Task: estimate the DFT-PBEsol result for monoclinic Sr2CuIn3 [Cm].
Answer: N(E) within ~0.2 eV of E_F 0.567 states/eV per atom, G_H 23.18 GPa, E_Hill 59.20 GPa, directionally averaged bare plasma frequency 3.408 eV, bulk resistivity × MFP, directional mean 19.86 10⁻¹⁶ Ω m² and VRH Poisson's ratio 0.277

Task: estimate the DFT (r2SCAN) result for tetragonal Ni2AuCd [P4/mmm] (remark: doubtful: the average over energy may be far from the value at the Fermi level itself, and can even change the other way).
Answer: N(E) within ~0.2 eV of E_F 0.899 states/eV per atom

Task: estimate the DFT (LDA) result for orthorhombic NiCu3 [Cmmm].
Answer: N(E) within ~0.2 eV of E_F 0.509 states/eV per atom and mean Fermi velocity ⟨v_F⟩ 4.847 10⁵ m/s

Q: What does PBEsol+SOC give for cubic Pd3Ga [Pm-3m]?
A: The N(E) within ~0.2 eV of E_F is 0.895 states/eV per atom and the mean Fermi velocity ⟨v_F⟩ is 3.140 10⁵ m/s.

Q: What does vdW-DF-cx give for orthorhombic HfAgInSn [Pmmm]?
A: The N(E) within ~0.2 eV of E_F is 0.410 states/eV per atom and the mean Fermi velocity ⟨v_F⟩ is 6.499 10⁵ m/s.

Task: estimate the r²SCAN+SOC result for tetragonal LaSiAl3 [I4mm].
Answer: N(E) within ~0.2 eV of E_F 0.387 states/eV per atom

Q: What does hybrid DFT (HSE06) give for tetragonal IrNiIn4 [P4/mmm] (on the lattice of IrNiSn4)?
A: The N(E) within ~0.2 eV of E_F is 0.394 states/eV per atom.

Task: estimate the PBEsol+D3(BJ)-ATM result for rhombohedral Al3B2As4Sb [R3m].
Answer: N(E) within ~0.2 eV of E_F 0.120 states/eV per atom

Task: estimate the PBEsol+SOC result for cubic Lu3YO [Pm-3m] (at 0.5 GPa).
Answer: N(E) within ~0.2 eV of E_F 1.138 states/eV per atom

Q: What does DFT (LDA) give for cubic TiCu2Al [Fm-3m] (+3% uniaxial strain along [110])?
A: The N(E) within ~0.2 eV of E_F is 0.415 states/eV per atom, the mean Fermi velocity ⟨v_F⟩ is 4.971 10⁵ m/s, the E(ε) − E(0) is 6.393 meV atom⁻¹ and the uniaxial tensile stress (negative in compression) is 5.433 GPa.

Q: What does hybrid DFT (HSE06) give for hexagonal BaLiSn [P63/mmc]?
A: The N(E) within ~0.2 eV of E_F is 0.919 states/eV per atom.

Task: estimate the hybrid DFT (HSE06) result for Hg2Pb2AsP2Sb [C2].
Answer: N(E) within ~0.2 eV of E_F 0.034 states/eV per atom